At the MACE-MPA-0 (machine-learned potential) level, Mo2Ge3(100) in C2/m (11.1 Å thick film) shows an E_surf of 1.16 J/m^2.
At the r2SCAN level, Sc2Rh3Ga in P-3m1 shows an average volume per atom of 15.4 Å^3/atom.
According to HSE03, C substituting for N (site 1 of 4) in InAl2N2As in Cm (1 out of 12) has an average DOS within approximately ±0.4 eV of the Fermi level of 0.051 states/eV per atom.
According to r2SCAN, MgHgZn2S4 in R3m has a hole effective mass m_h* harmonically averaged over directions of 0.546 m_0.
At the MACE-MPA-0 (machine-learned potential) level, Hf4Zr2C3O2 in C2 shows an average volume per atom of 13.4 Å^3/atom.
According to r2SCAN, a neutral Ba vacancy in BaZrGeO5 in C2/c (32-atom host supercell) has a total magnetization of the cell of 2 μ_B and a maximum atom-resolved spin moment of 0.469 μ_B.
According to PBEsol, the (110) surface of Ba2Sr8Mg in C2/m (6.1 Å film) has an average DOS within approximately ±0.2 eV of the Fermi level of 1.435 states/eV per atom.
At the PBEsol level, Mo substituting for Fe in HfFeAl5 in P4/mmm (1 out of 4) shows an energy of substitution of 1.86 eV.
According to PBEsol, AlB2-type VB2(10-11) in P6/mmm (15.6 Å thick film) has an E_surf of 2.45 J/m^2.
According to r2SCAN+SOC, Ti substituting for vanadium in NbVW2 in F-43m (1 out of 8) has an average DOS within approximately ±0.4 eV of the Fermi level of 0.895 states/eV per atom.
At the HSE06 level, Sb4Te3 in R-3m shows a calculated HOMO-LUMO energy gap ΔE_HL of 0.064 eV.
According to DD-r2SCANH, a neutral Lu vacancy in RbLuO2 in P63/mmc (32-atom host supercell) has a calculated widest band gap in the vicinity of the Fermi level of 3.423 eV, a calculated HOMO-LUMO energy gap ΔE_HL of 0.000 eV, a total magnetization of the cell of 3 μ_B and a maximum atom-resolved spin moment of 0.465 μ_B.